With vdW-DF, we obtain for rhombohedral CoNi2Fe2 [R3m, no. 160] (remark: doubtful: it includes the strain energy of another functional's geometry) a ΔHf of 0.07 eV per atom.